orthorhombic Zr2CuGe4 (space group Cmcm, No. 63) / r2SCAN meta-GGA / total magnetic moment per atom 0.0 μB per atom
hexagonal ScZrN (space group P-6m2, No. 187) / r2SCAN meta-GGA / total magnetic moment per atom 0.0 μB per atom
tetragonal CaAu2O4 (space group I41/amd, No. 141) / r²SCAN+U / total magnetic moment per atom 0.0 μB per atom
orthorhombic CaTi2SnO6 (space group Amm2, No. 38) / r²SCAN+rVV10 / total magnetic moment per atom 0.0 μB per atom
Sc2CuAl3 (space group R-3m) / r2SCAN meta-GGA (remark: the magnetic order is undecided) / total magnetic moment per atom 0.0 μB per atom
β-beryllium nitride / r²SCANh / total magnetic moment per atom 0.0 μB per atom
HgSbP (space group P3m1) / optB86b-vdW / total magnetic moment per atom 0.0 μB per atom
Ba2PbO3 (space group P-1) / HSE06 hybrid DFT / total magnetic moment per atom 0.0 μB per atom
monoclinic Tb2IrZn (space group P21/m, No. 11) / r2SCAN meta-GGA (remark: 4f moments left out) / total magnetic moment per atom 0.0 μB per atom
tetragonal MgGa2SiN4 (space group I-42m, No. 121) / r2SCAN meta-GGA / total magnetic moment per atom 0.0 μB per atom
tetragonal YZnPO (space group P4/nmm, No. 129) / HSE06 hybrid DFT / total magnetic moment per atom 0.0 μB per atom
monoclinic AuAs2 (space group C2/c, No. 15) / r2SCAN meta-GGA / total magnetic moment per atom 0.0 μB per atom
Tb3Cu4Sn2Ge2 (space group Immm) / r2SCAN meta-GGA (remark: 4f moments left out) / total magnetic moment per atom 0.0 μB per atom
Ag3SbTe4 (space group C2/m) / r²SCAN+rVV10 / total magnetic moment per atom 0.0 μB per atom
monoclinic MgB2O4 (magnesium metaborate) (space group P21/c, No. 14) / r2SCAN meta-GGA / total magnetic moment per atom 0.0 μB per atom
PbZrO4 (space group P21) / r2SCAN meta-GGA / total magnetic moment per atom 0.0 μB per atom